Relaxed structures from a DFT study of Al on Hf's site next to La on Zr's site in HfZrO4 (Pc); polar orthorhombic phase, Hf and Zr in alternate (001) planes

They can include metastable forms, forms that only their symmetry keeps from distorting, and reference structures, such as a clean host or a free molecule. Many lattices were held, and may come from another functional. Learned potentials proposed many of the starting structures, and made any amorphous part.

A supercell with the defect (1 Al, 23 Hf, 1 La, 96 O and 23 Zr atoms, charge -1, net moment 1 μB), relaxed in HSE06:
144
Lattice="-5.2731 -10.1022 5.0861 -5.25 5.0511 -10.1482 5.2808 -5.0511 -10.1641" pbc="T T T"
Zr -0.138 -1.173 -17.754
O -1.381 -4.843 -16.504
O -1.395 0.18 -16.519
O -0.695 -2.186 -15.943
Hf -2.409 -6.182 -15.271
Hf 0.215 -3.867 -15.238
Hf -2.433 -1.164 -15.227
O -3.704 -5.114 -14.029
O -1.118 -4.854 -13.955
O -3.803 -0.163 -13.963
O -1.166 0.184 -13.953
O -4.331 -8.453 -13.912
O -1.965 -7.221 -13.469
O 0.733 -2.845 -13.453
O -4.533 -2.837 -13.424
O -1.901 -2.152 -13.431
Zr -2.678 -8.972 -12.664
La -5.231 -6.467 -12.698
Zr -0.144 -6.24 -12.697
Zr 2.485 -3.873 -12.703
Zr -2.745 -3.825 -12.67
Zr -0.129 -1.186 -12.669
Zr -2.791 1.199 -12.673
O -1.382 -9.964 -11.374
O 1.215 -5.259 -11.419
O -1.367 -4.868 -11.41
O 3.812 -4.89 -11.441
O -4.042 -0.132 -11.4
O -1.405 0.202 -11.401
O -4.014 -10.274 -11.346
O -3.925 -5.12 -11.334
O -3.462 -7.8 -11.069
O -0.768 -7.309 -10.927
O 1.878 -2.861 -10.915
O -3.354 -2.776 -10.888
O -5.964 -2.191 -10.901
O -0.722 -2.199 -10.889
O -3.379 2.263 -10.891
O -6.045 -7.324 -10.64
Hf -2.444 -6.206 -10.165
Hf 2.812 -6.241 -10.159
Hf 0.183 -3.883 -10.163
Hf -2.398 -11.31 -10.094
Hf -5.052 -8.956 -10.073
Hf 0.192 -8.96 -10.125
Hf -5.085 -3.864 -10.136
Hf -2.441 -1.155 -10.14
Hf -5.089 1.193 -10.127
O 4.113 -4.906 -8.992
O -1.12 -9.987 -8.853
O -3.813 -5.246 -8.856
O 1.429 -5.243 -8.903
O -6.428 -4.886 -8.863
O -1.204 -4.892 -8.898
O -3.81 -0.165 -8.883
O -6.438 0.186 -8.883
O -1.178 0.183 -8.881
O -3.77 -10.28 -8.843
O 0.722 -7.898 -8.387
O -1.911 -7.281 -8.409
O 3.348 -7.214 -8.355
O 0.657 -2.908 -8.352
O -7.106 -2.216 -8.442
O -1.924 -2.179 -8.356
O -1.88 -12.32 -8.325
O -4.513 -7.933 -8.324
O -4.528 -2.864 -8.343
O -4.56 2.168 -8.316
O -7.215 -7.202 -8.239
Zr -2.72 -8.95 -7.566
Zr 2.473 -8.892 -7.615
Zr -5.408 -6.245 -7.609
Zr -0.163 -6.244 -7.617
Zr -2.779 -3.865 -7.602
Zr 2.443 -3.897 -7.616
Zr -8.074 -3.802 -7.585
Zr -5.401 -1.18 -7.622
Zr -0.143 -1.198 -7.616
Zr -2.769 1.191 -7.598
Zr -0.042 -11.403 -7.476
O -4.047 -10.283 -6.311
O 1.184 -10.14 -6.346
O -1.409 -10.028 -6.333
O -4.057 -5.231 -6.318
O 1.193 -5.234 -6.334
O -1.423 -4.887 -6.335
O -6.709 -4.839 -6.311
O -4.031 -0.183 -6.333
O -1.406 0.159 -6.342
O -9.428 -5.043 -6.177
O -8.634 -2.49 -6.178
O -0.755 -7.28 -5.852
O -3.339 -7.914 -5.789
O 1.908 -7.837 -5.824
O -5.973 -7.232 -5.769
O -3.341 -2.862 -5.784
O 1.893 -2.857 -5.807
O -5.958 -2.187 -5.802
O -0.73 -2.209 -5.805
O -3.33 2.19 -5.783
O -0.715 -12.449 -5.737
Al -0.132 -14.102 -5.189
Hf -2.453 -11.318 -5.058
Hf -5.075 -8.925 -5.06
Hf -7.703 -6.214 -5.085
Hf -2.457 -6.229 -5.056
Hf -5.076 -3.864 -5.071
Hf 0.181 -3.863 -5.067
Hf -2.437 -1.181 -5.062
Hf 0.165 -8.896 -5.038
O -1.256 -9.878 -3.859
O -3.845 -10.323 -3.799
O -3.82 -5.226 -3.8
O -6.432 -4.872 -3.79
O -1.193 -4.873 -3.814
O -3.812 -0.175 -3.814
O -1.175 0.164 -3.821
O -8.999 -5.421 -3.621
O -2.024 -12.383 -3.324
O -4.534 -7.937 -3.282
O -7.176 -7.243 -3.3
O -1.914 -7.228 -3.279
O -4.566 -2.865 -3.281
O 0.691 -2.858 -3.273
O -1.923 -2.173 -3.257
Zr -2.736 -8.964 -2.54
Zr -5.391 -6.275 -2.527
Zr -0.154 -6.223 -2.523
Zr -2.786 -3.857 -2.523
Zr -0.136 -1.153 -2.496
O -1.424 -4.865 -1.256
O -4.033 -10.308 -1.244
O -1.419 -9.919 -1.203
O -4.058 -5.242 -1.248
O -3.355 -7.903 -0.764
O -6.003 -7.3 -0.766
O -3.373 -2.868 -0.724
O -0.741 -2.204 -0.722
Hf -2.452 -11.279 0.047
Hf -5.077 -8.948 -0.024
Hf -2.455 -6.244 -0.004
O -3.839 -10.301 1.332
O -3.783 -5.23 1.282
O -4.554 -7.91 1.671
